Computed values

Compound  Symmetry  Method  Calculated E_g [eV]
cubic perovskite CsCaBr3  Pm-3m  HSE06@PBE  5.68